Simulation summary

Ir₂Al₂Si (No. 164), 193Ir Mössbauer spectroscopy by r2SCAN -> iridium isomer shift referenced to metallic iridium 0.41 mm/s
BaMgCu (No. 189) by r2SCAN -> plasma energy 3.02 eV, square root of the mean-square Fermi velocity 3.64 ×10⁵ m/s, product of resistivity and mean free path 22.0 ×10⁻¹⁶ Ω m², lowest Drude plasma frequency 2.72 eV, largest principal plasma frequency 3.54 eV, ρ × λ (best axis) 16.8 ×10⁻¹⁶ Ω m²
MnPtAuZn (No. 119) by r2SCAN -> V/N 15.3 Å³/atom
Ir₂InB₂ (No. 139) by r2SCAN -> average Ir Bader charge -0.70 e, average In Bader charge 0.55 e, average B Bader charge 0.43 e